Within PBEsol+DMFT at 600 K with a fixed double counting, paramagnetic, with an assumed rate for phonons, L21 Co2TiSn (double counting: fixed, bands: pbesol, kelvin: 600) is found to have a paramagnet's resistivity at 600 K by DMFT of 167 μΩ cm and a paramagnet's Seebeck coefficient at 600 K by DMFT of -34 μV/K. Ru2MnGe (Fm-3m) (j: 0.3, double counting: fixed, bands: r2scan, kelvin: 600) was studied in r2SCAN+DMFT at 600 K with J = 0.3 eV and a fixed double counting, paramagnetic, with an assumed rate for phonons, where its paramagnet's resistivity at 600 K by DMFT equals 136 μΩ cm. Within r2SCAN+DMFT at 600 K, paramagnetic, with an assumed rate for phonons, SrLaNi2O6 (Fm-3m) (double counting: following, bands: r2scan, kelvin: 600) (remark: with mostly assumed scattering) is found to have a paramagnet's resistivity at 600 K by DMFT of 71 μΩ cm. LiV2O4 spinel (double counting: following, bands: r2scan, kelvin: 600) was studied in r2SCAN+DMFT at 600 K, paramagnetic, with an assumed rate for phonons, where its paramagnet's resistivity at 600 K by DMFT equals 367 μΩ cm. Fe3As (Cmcm, #63) (double counting: fixed, bands: r2scan, kelvin: 600) was studied in r2SCAN+DMFT at 600 K with no U on the anions and a fixed double counting, paramagnetic, with an assumed rate for phonons, where its paramagnet's resistivity at 600 K by DMFT equals 150 μΩ cm and its paramagnet's Seebeck coefficient at 600 K by DMFT equals -7 μV/K. Heusler Fe2VSi (j: 0.95, double counting: fixed, bands: r2scan, kelvin: 600) was studied in r2SCAN+DMFT at 600 K with J = 0.95 eV and a fixed double counting, paramagnetic, with an assumed rate for phonons, where its paramagnet's resistivity at 600 K by DMFT equals 122 μΩ cm. Ca2CuN2 (I4/mmm) (double counting: fixed, bands: r2scan, kelvin: 600) was studied in r2SCAN+DMFT at 600 K with a fixed double counting, paramagnetic, with an assumed rate for phonons (remark: with mostly assumed scattering), where its paramagnet's resistivity at 600 K by DMFT equals 108 μΩ cm and its paramagnet's Seebeck coefficient at 600 K by DMFT equals -9 μV/K. DyMnNi4 (F-43m) (u: 7.6, j: 1.3, double counting: fixed, bands: r2scan, kelvin: 600) was studied in r2SCAN+DMFT at 600 K with U = 7.6 eV, J = 1.3 eV and a fixed double counting, paramagnetic, with an assumed rate for phonons (remark: with mostly assumed scattering), where its paramagnet's resistivity at 600 K by DMFT equals 63 μΩ cm and its paramagnet's Seebeck coefficient at 600 K by DMFT equals 10 μV/K.